Compound & Symmetry & Theory & Remark & ω$_{max}$(Γ) [cm-1] \\
\hline
KBiIn2I5Cl & P1 & r²SCAN & without LO-TO splitting & 188 \\